Calculated properties

At the r2SCAN+rVV10 level, a short-circuited metal-insulator-metal stack (metal: Mo(110), insulator: wurtzite Al0.67Sc0.33N(0001)) (8 cation planes thick, ordered alloy with zigzag chains of the rarer cation, bcc Mo strained to fit the film, single domain, with In in place of all the outermost cations at its top interface, polarized away from the top interface, at the interface that the polarization points toward) (remark: not checked against measurements; an interface reacted) shows an areal number density of film N to electrode Mo contacts of 1.2 per nm², a minimum d(N–Mo) across the interface (film N, electrode Mo) of 2.55 Å, an average N(film)–Mo(electrode) bond length of 2.55 Å, an areal number density of film Al to electrode Mo contacts of 15.7 per nm², a minimum d(Al–Mo) across the interface (film Al, electrode Mo) of 2.75 Å and an average Al(film)–Mo(electrode) bond length of 2.93 Å.
According to LDA + Kubo-Greenwood on PBEsol geometries, randomly placed Co atoms on Si sites in Co2Si [Pnma] (12.0 per 100 lattice sites, or 36% of the Si sites, begun with parallel moments, atoms at rest, averaged over directions) (remark: may be somewhat high, as the method gives the perfect crystal a resistivity too; unreliable and perhaps mostly an artifact, as the method gives even the perfect crystal a sizable resistivity; the host has few or slow carriers, so it may be off severalfold; functionals differ widely on it; any ferromagnetism of this host is weak, and may not be real) has a ρ_0↑ (↑ = spin parallel to the starting moments) of 130 μΩ cm and a residual electrical resistivity of the down-spin subband alone (initial moments taken as spin up) of 330 μΩ cm.
According to r2SCAN+rVV10, tin cluster containing 3 atoms, supported on silver(111) (lowest form found, unreacted with the surface) (remark: this method missed its lab check) has an energy per atom to break the cluster up completely into isolated adatoms on the surface of 0.57 eV, an E_detach (one atom to an isolated adatom) of 0.96 eV and a cohesive energy per atom of the adsorbed cluster, including its bonding to the surface, vs. free atoms (positive = bound) of 3.53 eV.
At the r²SCAN level, the Cl-Mo pair (Cl_Se–Mo_W) in 2H-Se2W [P6_3/mmc] (2H polytype, at the measured lattice, charge +1, atom: Se with 2 W at 2.52 Å, 1 Mo at 2.53 Å and 1 Cl at 3.24 Å, 2.5 Å from the defect) shows a ground-state partial charge on selenium from Bader analysis of -0.51 e and a defect-induced change in the Bader charge on selenium of 0.03 e.
According to LAK on r2SCAN geometries, a Zn atom (neighbours O at 1.93, 1.98, 1.98 and 2.11 Å; nearest metal Zn at 3.15 Å; 4.17 Å from the defect) at interstitial H (charge 0; as H on metal; nearest metals Zn at 1.8 Å, In at 2.2 Å, In at 2.8 Å, In at 3.0 Å and Zn at 3.1 Å) in amorphous indium-zinc oxide (5:1 In:Zn) (remark: a learned potential made the glass; the structure isn't a minimum in HSE06; this form is never the stable one in HSE06) has a s contribution to the local spin moment in the PAW sphere of -0.003 electrons, a spin-up minus spin-down p occupancy of the atom's PAW sphere of 0.004 electrons and a d-orbital spin population in the atom's PAW sphere of 0.024 electrons.
At the ωB97M-V//ωB97X-D3(BJ) level, the reactant-side complex (gas-phase oxidative addition, RhCl3 + Si2H6 → Rh(SiH3)2Cl3) (singlet) (remark: not checked against measurements; a ground state's spin is unsure) shows a H_rel (298 K, separated reactants as zero) of -78.4 kJ/mol.
According to rev-vdW-DF2, solid Re(C9H18N)O3 (C9H18N has SMILES CC1(C)CCCC(C)(C)[N-]1) (molecular crystal, space group Pnma, 4 formula units per primitive cell) (remark: this method missed its lab check on differences between like compounds; melting and decomposition are ignored; this method overstates metal-organics' vapor pressures, on average over tenfold; this functional's sublimation energies depend on the pseudopotentials) has a log10 of the vapor pressure in Pa at 25 °C of -2.2, a log10 of the vapor pressure in Pa at 75 °C of 0.4, a log10 of the vapor pressure in Pa at 125 °C of 2.3, a log10 of the vapor pressure in Pa at 175 °C of 3.8 and a T_sub at a vapor pressure of 1 Torr of 392 K.
At the harmonic transition-state theory on optB88-vdW//rev-vdW-DF2 level, Si3H8* dissociating to SiH3SiHSiH3* + H* on Ni/Si-terminated NiSi(111) at 1.9 acac/nm² (1.54 nm² cell, acac: acetylacetonate) (remark: the same calculation in rev-vdW-DF2 missed its lab check on clean surfaces' barriers; an adsorbed state may be short-lived) shows a log10(k_f/s⁻¹) at 200 °C of 12.1, a log10(k_f/s⁻¹) at 300 °C of 12.1 and a log10(k_f/s⁻¹) at 400 °C of 12.2.
At the HSE06 level, an In vacancy close to the interface between Al2O3 and the cation-terminated (001) surface of In0.5Ga0.5As (3.3 Å into the In0.5Ga0.5As from interface 2, the lower cation-terminated (001) face of In0.5Ga0.5As against Al2O3, at a site bonded to 4 As) (remark: one site in one model; one charge is only metastable; the defect moves or rebonds away from this site; includes a wider rearrangement of the stack; this method missed its lab check) shows a thermodynamic charge transition level ε(+1/0) referenced to the In0.5Ga0.5As valence band maximum of 0.54 eV, a trap depth below the In0.5Ga0.5As conduction band edge, +1/0 transition of -0.02 eV, a (+1/0) charge transition level above the a-Al2O3 VBM of 2.45 eV and an energy from the +1/0 transition level up to the amorphous Al2O3 CBM of 2.99 eV.
According to r2SCAN+rVV10, the etch reaction ScF3(s) + 3 CF3COOH(g) → Sc(CF3COO)3(g) + 3 HF(g) of solid ScF3 [Pm-3m] has a ΔE_overall per atom removed of 3.37 eV.
At the r2SCAN+rVV10 level, a freestanding (111)-oriented ZrO2 thin film 6 cation layers thick, cut from the ferroelectric orthorhombic Pca2_1 phase (polar axis c, with 1 × (OH⁻ added on the positive face and H⁺ added on the negative face), doped with 2 N for O and 1 O vacancy per 46 Å² cell, dopants in the outermost cation layer at the polarization's negative face) (remark: not checked against measurements; includes a lasting rearrangement of the host) shows a shortest distance from O vacancy to N of 3.00 Å, a shortest N–N distance of 3.54 Å and a mean Δ(bond vector) far from dopants of 0.01 Å.
According to GGA-PBEsol, flat-held layered hexagonal Al0.75Sc0.25N containing P substituents on 4.17% of anion sites (stress-free, one quasi-random Al36Sc12P2N46 cell) (remark: not checked against measurements) has an a lattice parameter of 3.426 Å and a c-axis lattice parameter of 4.323 Å.
At the DD-PBE0 on HSE06 geometries level, N on B's site next to interstitial H in h-BN [P63/mmc] (at the measured lattice, charge -2, spin 1/2, about C1 symmetry, nucleus: N with 1 N at 1.35 Å and 2 B at 1.50 to 1.56 Å, part of the defect and with the most spin) shows an isotropic ¹⁴N hfcc of 25.8 MHz, a dipolar hyperfine coupling T of ¹⁴N (A∥ = A_iso + 2T) of 29.0 MHz, a ¹⁴N nuclear quadrupole coupling constant of 3.70 MHz and a local spin population from Voronoi analysis of 0.518 electrons.
According to rev-vdW-DF2//r2SCAN+rVV10, SiH2(NHtBu)2 adsorbed on bare Si0.5Ge0.5(100), with buckled dimers (p(2×2)) (coverage 0.41 per nm², reacted: split into SiC4H12N (on Ge and Si) and C4H10N (on Si), 1 Si-N bond opened) (remark: the same calculation in r2SCAN+rVV10 missed its lab check; one random arrangement of the alloy; other products may be lower) has a reactive chemisorption energy, gas-phase reference (negative = exothermic) of -2.30 eV.
According to LDA, monoclinic (P21/c) HfO2 with Al on 12.5% of the cation sites and compensating vacancies on 3.12% of the O sites (clamped to the polar phase's (111) plane at 0% biaxial strain, in its own lowest orientation, one quasi-random Hf28Al4O62 cell) (remark: not checked against measurements; a more distorted form of the stress-free polar phase is lower) has an energy difference from the polar Pca2_1 film, E − E_film(Pca2_1) of -6.4 meV per formula unit.
At the B3LYP-D4/C-PCM level, neutral aqueous hydrolysis of In(OH)2(H2O)–AsH2 (a cluster mimicking InAs) at the In–As bond (4 further explicit waters, in pure water, hydrolysis) (remark: this method missed its lab check; the metal has fewer neighbors than in many solids, so may react far more easily than its film; the metal may hold too few waters; ωB97M-V's barriers on metals are below measured ones) shows a Gibbs energy change at 25 °C on going from the structure at the foot of the ωB97M-V barrier to the one at its top of 98.3 kJ/mol.